Relaxed structures from a DFT study of interstitial O near the interface of SiO2 on GaN(1-100)

They can include metastable forms and reference structures, such as a clean host or a free molecule. Learned potentials proposed many of the starting structures, and made any amorphous part.

A periodic cell (Ga80H4N80O71Si35), relaxed in r2SCAN:
270
Lattice="12.7344 0 0 0 10.3688 0 -0.7418 0.9081 25.2844" pbc="T T T"
N 10.883 4.698 0.409
Ga 10.909 2.727 0.586
N 4.561 4.858 0.597
Ga 10.931 7.926 0.631
Ga 1.392 8.038 0.646
N 10.861 9.883 0.631
N 1.48 10.024 0.602
Ga 1.407 2.791 0.662
N 7.695 4.617 0.688
N 1.391 4.745 0.656
Ga 7.744 8.025 0.677
Ga 4.595 2.898 0.783
Ga 4.553 8.082 0.82
N 4.63 10.031 0.82
Ga 7.739 2.706 0.931
N 7.707 9.998 0.886
Ga 12.527 0.235 1.484
Ga 9.328 5.365 1.533
Ga 12.477 5.42 1.461
N 12.519 2.186 1.561
Ga 6.16 5.438 1.636
Ga 2.964 5.481 1.584
N 9.342 7.313 1.616
N 12.535 7.37 1.591
Ga 9.357 0.212 1.709
Ga 2.996 0.293 1.689
N 2.986 2.243 1.668
N 9.41 2.157 1.715
N 2.927 7.422 1.685
N 6.167 7.382 1.675
Ga 6.158 0.278 1.825
N 6.115 2.216 1.813
N 12.508 4.785 3.339
Ga 12.519 2.824 3.401
N 2.976 4.814 3.424
N 9.349 4.777 3.405
Ga 12.529 8.008 3.421
N 12.536 9.972 3.363
Ga 9.378 2.825 3.509
Ga 2.973 2.86 3.49
N 6.153 4.809 3.477
Ga 2.948 8.03 3.507
Ga 6.167 8.007 3.513
Ga 9.355 7.973 3.453
N 9.359 9.931 3.512
N 2.977 9.987 3.493
Ga 6.155 2.86 3.59
N 6.157 9.956 3.596
Ga 1.356 5.432 4.328
Ga 10.948 5.421 4.332
Ga 7.777 0.233 4.439
Ga 10.97 0.226 4.366
Ga 1.361 0.253 4.359
Ga 4.551 0.255 4.448
N 1.365 2.208 4.366
N 4.545 2.208 4.443
N 7.779 2.192 4.432
N 10.969 2.182 4.397
Ga 4.552 5.449 4.39
Ga 7.77 5.426 4.375
N 1.358 7.383 4.405
N 4.55 7.393 4.418
N 7.767 7.37 4.409
N 10.958 7.37 4.38
Ga 1.374 2.841 6.204
Ga 10.95 2.834 6.222
N 1.374 4.796 6.18
N 4.569 4.8 6.226
N 7.767 4.789 6.216
N 10.945 4.789 6.185
Ga 1.381 8.023 6.239
Ga 7.764 8.014 6.244
Ga 10.962 8.012 6.22
N 1.381 9.978 6.2
N 10.961 9.966 6.208
Ga 4.564 2.847 6.26
Ga 7.773 2.836 6.256
Ga 4.56 8.023 6.259
N 4.56 9.973 6.263
N 7.766 9.965 6.26
N -0.204 2.197 7.14
N 2.962 2.201 7.132
Ga -0.208 5.431 7.131
Ga 2.963 5.438 7.125
Ga 6.174 5.432 7.141
Ga 9.363 5.425 7.135
N 9.37 7.375 7.136
Ga -0.195 10.611 7.138
Ga 2.962 10.615 7.147
Ga 9.37 10.61 7.136
N 6.172 2.2 7.154
N 9.365 2.197 7.165
N -0.19 7.383 7.185
N 2.965 7.39 7.187
N 6.159 7.382 7.163
Ga 6.162 10.611 7.155
Ga -0.21 2.844 8.964
Ga 2.978 2.843 8.953
Ga 6.179 2.843 8.983
Ga 9.351 2.839 9.003
N -0.208 4.799 8.976
N 2.972 4.8 8.957
N 6.182 4.796 8.981
N 9.36 4.787 8.978
Ga -0.166 8.024 9.033
Ga 2.978 8.03 9.042
Ga 6.157 8.02 9.004
Ga 9.375 8.021 8.961
N -0.189 9.972 8.969
N 2.978 9.975 8.974
N 6.161 9.969 8.978
N 9.359 9.975 8.964
N 1.385 2.186 9.842
N 4.579 2.188 9.857
N 7.755 2.212 9.942
N 10.945 2.21 9.918
Ga 4.574 5.444 9.87
Ga 7.78 5.409 9.925
Ga 10.936 5.417 9.928
Ga 1.387 5.463 9.887
N 7.781 7.363 9.855
N 10.959 7.369 9.907
Ga 1.401 10.591 9.909
Ga 4.567 10.596 9.904
Ga 7.754 10.625 9.869
Ga 10.952 10.621 9.87
N 1.42 7.407 10.049
N 4.565 7.394 9.98
Ga 1.403 2.882 11.618
Ga 7.8 8.034 11.644
Ga 4.57 2.848 11.658
N 1.385 4.844 11.697
N 4.58 4.806 11.674
Ga 10.961 8.019 11.713
N 1.415 9.947 11.73
N 4.553 9.96 11.725
N 7.747 9.98 11.672
N 10.954 9.966 11.674
Ga 7.73 2.834 11.805
Ga 10.951 2.857 11.755
N 7.799 4.775 11.782
N 10.911 4.802 11.785
Ga 4.598 8.024 11.855
Ga 1.442 8.026 11.974
N 2.966 2.226 12.512
N 9.357 2.149 12.635
N -0.146 2.172 12.584
Ga 3.003 5.43 12.649
N 6.283 7.333 12.612
N 9.357 7.418 12.642
Ga -0.191 10.581 12.613
Ga 9.353 10.582 12.59
N 6.108 2.138 12.715
Ga -0.2 5.383 12.706
Ga 6.166 5.376 12.653
Ga 6.156 10.545 12.661
Ga 2.979 10.614 12.718
Ga 9.348 5.437 12.803
N -0.234 7.345 12.798
N 3.129 7.375 13.121
H 9.388 2.43 13.617
O 2.9 4.456 14.142
Si 0.051 2.786 14.22
Si 2.91 2.87 14.153
O -0.183 4.369 14.221
O 6.022 4.4 14.183
O 6.137 9.54 14.189
O -0.28 9.674 14.179
O 9.253 9.758 14.188
H 2.908 10.254 14.193
Si 5.779 2.829 14.325
Si 6.418 7.967 14.259
Si 9.291 8.161 14.26
Si 12.191 8.119 14.38
O 9.35 5.027 14.589
O 1.516 2.32 14.769
O 4.287 2.359 14.815
O 5.255 7.076 14.945
Si 3.671 7.47 14.93
O 7.885 7.61 14.891
O 10.703 7.709 14.923
O 11.664 1.961 15.034
O 6.689 2.117 15.422
O 0.527 7.373 15.378
O 3.746 8.881 15.768
O 2.931 6.394 15.879
Si 9.267 4.696 16.162
O 0.284 8.35 16.467
Si 11.356 2.344 16.567
O 10.296 3.522 16.557
O 7.833 4.095 16.592
Si 7.243 2.626 16.85
O 8.235 1.405 17.158
O 9.557 5.863 17.246
O -0.019 2.871 17.254
O 10.812 1.062 17.38
Si 3.714 9.146 17.385
Si 2.716 6.341 17.486
O 2.477 10.193 17.52
O 1.148 6.346 17.926
Si 0.13 7.599 17.944
O 6.226 2.805 18.077
O 3.363 7.71 18.054
Si 9.397 1.003 18.166
O 3.424 5.057 18.16
O 4.995 9.625 18.29
O 11.41 7.172 18.387
Si 10.02 6.424 18.683
O 9.198 9.889 18.698
Si 0.339 2.626 18.809
Si 1.516 10.127 18.82
O 0.528 8.854 18.857
O 0.666 1.076 19.03
O 1.56 3.55 19.192
O 8.867 7.411 19.213
O 9.366 2.102 19.358
O 4.046 2.753 19.37
Si 3.061 4.021 19.36
Si 5.635 2.526 19.546
O 11.832 3.022 19.742
Si 8.623 8.877 19.808
Si 5.623 9.82 19.812
O 10.312 5.431 19.943
O 5.932 1.022 20.006
O 7.034 9.054 19.989
O 2.535 9.93 20.028
Si 10.552 2.345 20.439
O 6.241 3.489 20.705
O 3.153 4.702 20.811
O 3.187 7.287 20.76
O 10.995 0.886 20.948
Si 3.119 8.874 21.077
O 4.688 9.327 21.063
O 8.092 5.285 21.226
O 5.444 5.948 21.185
O 9.476 9.1 21.182
Si 9.679 4.977 21.369
O 9.978 3.387 21.53
Si 6.576 4.829 21.538
Si 3.834 5.993 21.456
O 12.077 8.923 21.809
Si 10.762 9.892 21.786
O 2.059 8.949 22.28
O 10.324 5.692 22.711
Si 0.574 9.197 22.858
O 3.451 5.936 23.043
O 0.345 10.798 23.136
O 6.521 4.697 23.163
O 10.546 10.422 23.293
O 2.653 0.885 23.823
O 8.228 11.05 23.807
O 8.243 6.538 23.904
O 5.446 11.098 23.88
Si 9.85 6.434 24.088
O 5.619 6.879 24.149
Si 6.846 5.854 24.241
O 0.479 8.355 24.227
Si 9.763 1.034 24.27
Si 1.115 1.26 24.256
Si 4.023 6.681 24.347
O 10.385 7.909 24.342
O 10.116 2.596 24.358
O 0.791 2.823 24.35
Si 6.882 1.19 24.528
Si 4.044 1.316 24.491
O 4.077 2.912 24.526
O 3.466 8.16 24.53
H 7.09 8.734 24.456
O 6.998 2.764 24.641
H 0.678 6.012 24.981

A periodic cell (Ga80H4N80O71Si35, charge +1, net moment 1 μB), relaxed in r2SCAN:
270
Lattice="12.7344 0 0 0 10.3688 0 -0.7418 0.9081 25.2844" pbc="T T T"
N 10.894 4.722 0.399
Ga 10.91 2.749 0.575
Ga 10.942 7.958 0.636
Ga 1.39 8.063 0.627
N 10.856 9.909 0.642
N 1.471 10.052 0.602
Ga 1.407 2.816 0.672
N 7.713 4.63 0.697
N 1.401 4.768 0.661
N 4.585 4.865 0.661
Ga 7.737 8.042 0.713
Ga 4.597 2.906 0.798
Ga 4.545 8.092 0.818
N 4.627 10.039 0.825
Ga 7.736 2.718 0.927
N 7.702 10.002 0.894
Ga 12.525 0.257 1.485
Ga 9.344 5.374 1.528
Ga 12.482 5.44 1.452
N 12.513 2.206 1.56
Ga 2.966 5.498 1.598
N 9.343 7.326 1.605
N 12.541 7.389 1.589
Ga 9.355 0.232 1.71
Ga 2.989 0.304 1.687
N 9.409 2.172 1.71
N 2.985 2.252 1.674
Ga 6.18 5.441 1.663
N 2.92 7.439 1.68
N 6.166 7.389 1.681
Ga 6.151 0.289 1.829
N 6.12 2.223 1.824
N 12.501 4.796 3.332
Ga 12.508 2.836 3.398
N 2.967 4.821 3.432
N 9.346 4.785 3.401
Ga 9.348 7.986 3.447
Ga 12.524 8.02 3.413
N 12.525 9.983 3.364
Ga 9.371 2.834 3.504
Ga 2.965 2.868 3.492
N 6.156 4.812 3.495
Ga 2.937 8.04 3.499
Ga 6.159 8.016 3.519
N 9.348 9.94 3.512
N 2.966 9.995 3.494
Ga 6.152 2.865 3.599
N 6.15 9.961 3.602
Ga 1.344 5.437 4.322
Ga 10.942 5.426 4.324
Ga 7.772 0.241 4.44
Ga 10.962 0.235 4.363
Ga 1.348 0.261 4.355
Ga 4.539 0.26 4.444
N 1.354 2.214 4.364
N 4.538 2.211 4.444
N 7.778 2.195 4.436
N 10.959 2.188 4.394
Ga 7.774 5.43 4.378
Ga 4.545 5.451 4.388
N 1.348 7.387 4.394
N 4.541 7.396 4.406
N 7.766 7.374 4.401
N 10.946 7.375 4.364
Ga 1.354 2.839 6.2
Ga 10.931 2.833 6.218
N 1.353 4.793 6.173
N 4.556 4.797 6.223
N 7.762 4.786 6.215
N 10.923 4.786 6.174
Ga 1.357 8.021 6.221
Ga 4.546 8.021 6.242
Ga 7.76 8.015 6.237
Ga 10.936 8.013 6.202
N 1.36 9.976 6.197
N 10.94 9.966 6.205
Ga 4.55 2.846 6.259
Ga 7.766 2.835 6.259
N 4.544 9.97 6.261
N 7.756 9.964 6.263
N 2.944 2.194 7.126
N 6.159 2.195 7.148
N 12.511 2.19 7.134
Ga 2.943 5.43 7.106
Ga 6.165 5.426 7.126
Ga 9.352 5.421 7.138
Ga 12.5 5.424 7.113
N 6.151 7.376 7.13
N 9.358 7.373 7.14
Ga 2.94 10.612 7.136
Ga 6.149 10.612 7.143
Ga 9.359 10.607 7.146
Ga 12.518 10.609 7.133
N 9.352 2.192 7.172
N 2.946 7.382 7.153
N 12.513 7.375 7.15
Ga 2.95 2.833 8.947
N 2.944 4.787 8.939
Ga -0.245 2.828 8.959
Ga 6.165 2.835 8.977
Ga 9.335 2.829 9.012
N -0.253 4.779 8.952
N 6.173 4.784 8.963
N 9.342 4.778 8.979
Ga -0.223 8.01 8.986
Ga 2.945 8.014 8.995
Ga 6.155 8.011 8.961
Ga 9.36 8.011 8.973
N -0.22 9.96 8.966
N 2.948 9.961 8.969
N 6.144 9.96 8.969
N 9.346 9.966 8.977
N 1.356 2.165 9.83
N 4.556 2.174 9.843
Ga 1.34 5.431 9.845
Ga 4.559 5.423 9.827
N 7.756 7.353 9.847
N 7.732 2.204 9.946
N 10.924 2.192 9.933
Ga 7.763 5.399 9.922
Ga 10.912 5.404 9.938
N 1.356 7.379 9.946
N 4.555 7.376 9.892
N 10.941 7.359 9.929
Ga 1.365 10.581 9.898
Ga 4.543 10.592 9.871
Ga 7.736 10.618 9.868
Ga 10.937 10.602 9.899
Ga 1.342 2.832 11.614
Ga 4.556 2.819 11.648
N 1.312 4.784 11.647
N 4.57 4.771 11.629
Ga 7.776 8.02 11.637
Ga 4.613 8.03 11.721
N 1.377 9.937 11.736
N 10.945 9.939 11.71
N 4.535 9.961 11.706
N 7.721 9.967 11.667
Ga 7.706 2.831 11.81
Ga 10.928 2.84 11.773
N 7.775 4.772 11.782
N 10.886 4.786 11.792
Ga 1.324 8.002 11.812
Ga 10.948 7.988 11.759
N 2.935 2.232 12.516
Ga 2.952 5.337 12.521
N -0.182 2.13 12.618
N 9.327 2.138 12.639
Ga 6.133 5.372 12.633
N 2.998 7.302 12.621
N 6.227 7.333 12.596
N 9.322 7.401 12.638
Ga 9.326 10.573 12.589
N 6.081 2.138 12.726
Ga -0.225 5.36 12.721
Ga -0.218 10.532 12.694
Ga 6.139 10.549 12.66
Ga 2.955 10.609 12.683
Ga 9.326 5.418 12.824
N -0.228 7.314 12.87
H 9.354 2.413 13.624
O 2.841 7.817 13.967
O 2.857 4.526 14.111
Si 0.017 2.764 14.248
Si 2.877 2.927 14.152
O -0.222 4.345 14.231
O 6 4.419 14.172
Si 6.39 7.975 14.242
Si 9.257 8.162 14.247
O 6.09 9.542 14.178
O 9.212 9.759 14.185
H 2.995 10.279 14.194
Si 5.752 2.851 14.335
O -0.202 9.601 14.264
Si 12.208 8.052 14.512
O 9.374 4.979 14.6
O 1.505 2.346 14.779
O 4.249 2.42 14.815
O 7.852 7.605 14.863
O 10.652 7.708 14.908
O 5.276 7.078 14.994
O 11.664 1.916 15.083
Si 3.771 7.527 15.322
O 6.637 2.142 15.449
O 0.224 7.391 15.783
O 3.884 8.971 16.036
Si 9.31 4.676 16.186
O 3.077 6.404 16.215
Si 11.368 2.287 16.629
O 10.367 3.525 16.605
O 7.865 4.087 16.606
Si 7.257 2.625 16.859
O 8.289 1.424 17.082
O 9.583 5.876 17.235
O 0.026 2.73 17.311
O 10.794 1.016 17.448
Si 0.127 7.596 17.41
O 0.477 9.163 17.627
Si 3.951 9.238 17.631
Si 2.83 6.455 17.821
O 2.832 10.37 17.918
O 6.3 2.738 18.14
O 1.241 6.608 18.064
Si 9.357 1.064 18.203
O 11.465 7.31 18.152
O 3.621 7.789 18.306
O 5.356 9.687 18.281
O 3.454 5.15 18.514
Si 10.102 6.558 18.602
Si 1.415 10.008 18.626
Si 0.391 2.514 18.871
O 8.973 10.053 18.874
O 8.929 7.54 19.121
O 0.699 0.962 19.156
O 1.647 3.419 19.195
O 9.381 2.259 19.301
O 4.159 2.741 19.48
Si 3.098 3.941 19.538
Si 5.746 2.5 19.632
O 11.902 2.99 19.791
O 1.778 9.042 19.843
O 10.411 5.624 19.916
Si 8.573 8.893 19.906
Si 5.666 9.829 19.886
O 6.029 1.008 20.166
O 6.984 8.956 20.261
Si 10.539 2.424 20.429
O 6.408 3.478 20.744
O 4.328 9.427 20.732
O 3.139 7.106 20.946
O 10.846 0.941 20.97
O 3.113 4.5 21.047
Si 2.884 8.692 20.95
O 8.126 5.429 21.157
O 9.486 9.057 21.244
Si 9.722 5.122 21.305
O 5.406 5.843 21.259
O 9.995 3.529 21.471
Si 6.664 4.849 21.546
Si 3.813 5.824 21.611
O 12.086 9.003 21.78
Si 10.741 9.926 21.802
O 2.083 9.074 22.286
O 10.327 5.79 22.691
Si 0.577 9.273 22.837
O 0.329 10.87 23.128
O 6.691 4.719 23.172
O 3.46 5.798 23.197
O 10.554 10.434 23.321
O 2.641 0.924 23.841
O 8.222 11.046 23.818
O 5.437 11.091 23.882
O 8.261 6.655 23.955
Si 9.87 6.493 24.084
O 5.631 6.871 24.151
O 0.489 8.415 24.2
Si 9.757 1.05 24.277
Si 1.105 1.307 24.258
Si 6.895 5.891 24.254
O 10.097 2.616 24.351
O 0.786 2.868 24.358
Si 4.042 6.661 24.409
O 10.437 7.95 24.358
Si 6.871 1.19 24.529
Si 4.042 1.329 24.494
O 4.102 2.924 24.544
O 3.473 8.138 24.542
H 7.054 8.755 24.473
O 6.977 2.762 24.647
H 0.696 6.022 24.981

A periodic cell (Ga80H4N80O71Si35), relaxed in r2SCAN:
270
Lattice="12.7344 0 0 0 10.3688 0 -0.7418 0.9081 25.2844" pbc="T T T"
N 10.892 4.693 0.431
Ga 10.911 2.72 0.595
N 4.574 4.84 0.63
Ga 10.936 7.924 0.641
Ga 1.397 8.036 0.625
N 10.862 9.877 0.632
N 1.475 10.025 0.603
Ga 1.408 2.79 0.679
N 7.712 4.603 0.706
N 1.398 4.743 0.668
Ga 7.748 8.01 0.681
Ga 4.6 2.883 0.8
Ga 4.555 8.063 0.808
N 4.63 10.015 0.822
Ga 7.741 2.691 0.944
N 7.707 9.979 0.894
Ga 12.527 0.23 1.489
Ga 12.485 5.416 1.474
N 12.519 2.18 1.571
Ga 9.338 5.356 1.552
Ga 2.97 5.476 1.596
N 9.346 7.303 1.622
N 12.547 7.368 1.588
Ga 9.357 0.202 1.713
Ga 2.995 0.281 1.691
N 9.413 2.146 1.726
N 2.988 2.231 1.677
Ga 6.173 5.425 1.653
N 2.928 7.417 1.678
N 6.169 7.368 1.674
Ga 6.158 0.263 1.829
N 6.119 2.201 1.827
N 12.509 4.779 3.349
Ga 12.516 2.817 3.411
N 2.976 4.806 3.434
N 9.351 4.767 3.42
Ga 12.532 8.002 3.42
N 12.532 9.965 3.367
Ga 9.379 2.815 3.519
Ga 2.973 2.851 3.498
N 6.158 4.797 3.49
Ga 2.948 8.022 3.502
Ga 6.168 7.997 3.511
Ga 9.355 7.965 3.457
N 9.357 9.922 3.516
N 2.973 9.979 3.496
Ga 6.156 2.849 3.601
N 6.156 9.945 3.6
Ga 1.355 5.424 4.336
Ga 10.95 5.413 4.344
Ga 1.357 0.245 4.362
Ga 4.549 0.246 4.448
Ga 7.776 0.224 4.443
Ga 10.968 0.218 4.372
N 1.363 2.2 4.372
N 4.544 2.199 4.45
N 7.781 2.182 4.442
N 10.969 2.174 4.407
Ga 4.554 5.439 4.396
Ga 7.772 5.418 4.388
N 1.359 7.375 4.402
N 4.552 7.384 4.411
N 7.766 7.361 4.41
N 10.959 7.362 4.381
Ga 1.368 2.832 6.211
Ga 10.946 2.825 6.231
N 1.368 4.787 6.187
N 4.57 4.792 6.232
N 7.765 4.781 6.228
N 10.94 4.781 6.196
Ga 1.374 8.014 6.235
Ga 4.562 8.016 6.249
Ga 7.759 8.007 6.244
Ga 10.955 8.004 6.221
N 1.372 9.97 6.202
N 10.952 9.958 6.213
Ga 4.562 2.84 6.265
Ga 7.771 2.828 6.265
N 4.555 9.965 6.261
N 7.761 9.958 6.264
N -0.209 2.188 7.149
N 2.958 2.193 7.133
Ga 2.96 5.428 7.123
Ga 9.359 5.417 7.147
Ga 12.521 5.422 7.141
N 9.36 7.367 7.137
Ga -0.204 10.601 7.144
Ga 2.955 10.609 7.143
Ga 9.364 10.603 7.144
N 6.169 2.193 7.161
N 9.361 2.189 7.176
Ga 6.172 5.425 7.151
N -0.198 7.373 7.18
N 2.968 7.379 7.162
N 6.156 7.375 7.165
Ga 6.156 10.605 7.154
Ga -0.219 2.835 8.974
Ga 2.972 2.835 8.955
Ga 6.174 2.84 8.989
Ga 9.346 2.832 9.015
N -0.218 4.791 8.988
N 2.97 4.788 8.954
N 6.18 4.793 8.994
N 9.354 4.78 8.99
Ga -0.183 8.006 9.029
Ga 2.981 8.023 9.003
Ga 6.152 8.014 9.006
Ga 9.358 8.015 8.962
N -0.207 9.957 8.975
N 2.966 9.968 8.968
N 6.148 9.963 8.975
N 9.345 9.97 8.973
N 1.38 2.17 9.838
N 4.573 2.185 9.861
N 10.938 2.195 9.928
Ga 1.386 5.443 9.892
Ga 4.563 5.439 9.872
Ga 7.779 5.405 9.942
Ga 10.927 5.41 9.948
N 7.771 7.359 9.876
N 10.929 7.364 9.903
Ga 1.384 10.582 9.901
Ga 4.553 10.594 9.895
Ga 7.736 10.621 9.869
Ga 10.94 10.609 9.883
N 7.747 2.21 9.953
N 1.434 7.39 9.984
N 4.554 7.39 9.968
Ga 1.399 2.824 11.627
Ga 4.565 2.85 11.66
N 1.404 4.778 11.691
N 4.567 4.807 11.679
Ga 7.776 8.027 11.668
Ga 10.903 8.026 11.716
N 1.403 9.948 11.725
N 4.531 9.961 11.715
N 7.71 9.972 11.666
N 10.914 9.962 11.696
Ga 7.723 2.843 11.814
Ga 10.944 2.815 11.774
N 7.803 4.787 11.812
N 10.888 4.761 11.796
Ga 4.573 8.026 11.834
Ga 1.495 8.032 11.879
N -0.184 7.258 12.407
N 2.976 2.226 12.528
N -0.153 2.084 12.596
N 9.338 2.145 12.647
Ga 6.151 5.382 12.649
N 6.235 7.335 12.616
Ga 9.307 10.587 12.583
N 6.103 2.149 12.724
Ga -0.193 5.263 12.679
Ga 2.985 5.409 12.664
N 9.338 7.428 12.714
Ga -0.214 10.482 12.652
Ga 2.966 10.619 12.708
Ga 6.129 10.551 12.662
Ga 9.364 5.436 12.852
N 3.075 7.38 13.087
H 9.366 2.412 13.633
O -0.154 6.975 13.872
Si 0.055 2.686 14.23
Si 2.917 2.866 14.172
O -0.193 4.256 14.207
O 6.005 4.431 14.189
O 2.901 4.457 14.181
O -0.335 9.547 14.227
O 6.035 9.541 14.184
O 9.087 9.806 14.184
H 2.849 10.262 14.175
Si 5.783 2.856 14.331
Si 6.302 7.967 14.264
Si 9.149 8.215 14.313
O 9.503 5.074 14.643
O 1.538 2.269 14.777
O 4.303 2.361 14.829
O 5.122 7.083 14.944
Si 3.553 7.532 14.901
O 7.754 7.613 14.911
Si 12.011 8.163 14.9
O 11.695 1.853 15.078
O 10.446 7.866 15.186
O 6.737 2.208 15.426
O 3.673 8.979 15.685
O 2.686 6.579 15.888
Si 9.453 4.726 16.216
O 0.005 7.679 16.211
Si 11.418 2.257 16.616
O 10.488 3.548 16.607
O 8.003 4.141 16.606
Si 7.297 2.726 16.847
O 8.204 1.454 17.197
O 0.101 2.611 17.297
O 9.759 5.886 17.311
Si 3.849 9.253 17.292
O 10.76 1.022 17.409
Si 2.709 6.547 17.534
O 2.694 10.351 17.609
Si 0.022 7.797 17.809
O 6.261 3.003 18.04
O 3.632 7.798 17.975
O 0.223 9.388 18.026
O 3.379 5.208 18.141
O 5.21 9.743 18.051
Si 9.351 1.019 18.203
O 1.241 6.788 18.184
O 11.422 7.395 18.583
O 9.085 9.916 18.736
Si 1.475 10.167 18.659
Si 10.084 6.511 18.763
Si 0.451 2.62 18.873
O 1.537 3.74 19.145
O 8.829 7.414 19.238
O 1.04 1.189 19.308
O 4.056 2.849 19.259
Si 3.069 4.125 19.313
O 9.375 2.135 19.381
Si 5.647 2.624 19.476
Si 5.623 9.921 19.64
O 11.877 2.978 19.721
Si 8.553 8.879 19.842
O 1.97 9.157 19.775
O 5.992 1.105 19.855
O 10.391 5.5 20.005
O 6.951 9.07 20.041
Si 10.589 2.337 20.436
O 6.243 3.501 20.707
O 4.397 9.592 20.666
O 3.231 4.692 20.807
O 10.997 0.861 20.92
O 3.319 7.255 20.892
Si 2.993 8.815 20.938
O 8.157 5.243 21.237
O 9.447 9.097 21.195
O 5.522 5.94 21.255
Si 9.749 4.978 21.399
O 10.072 3.392 21.54
Si 3.918 5.934 21.531
Si 6.643 4.805 21.565
O 12.088 8.939 21.795
Si 10.753 9.882 21.779
O 2.101 9.101 22.243
O 10.362 5.68 22.758
Si 0.597 9.249 22.828
O 3.495 5.823 23.102
O 0.327 10.839 23.133
O 6.6 4.666 23.189
O 10.54 10.425 23.282
O 2.642 0.904 23.838
O 8.224 11.036 23.811
O 8.265 6.549 23.927
O 5.441 11.081 23.882
Si 9.871 6.433 24.117
O 5.636 6.846 24.162
O 0.528 8.387 24.189
Si 9.759 1.027 24.271
Si 1.105 1.279 24.263
Si 6.878 5.84 24.261
O 10.106 2.592 24.365
O 0.784 2.841 24.361
Si 4.042 6.638 24.375
O 10.415 7.907 24.356
Si 6.878 1.17 24.537
Si 4.044 1.31 24.497
O 4.095 2.905 24.541
O 3.473 8.115 24.525
H 7.087 8.725 24.459
O 6.993 2.741 24.661
H 0.686 5.999 24.989
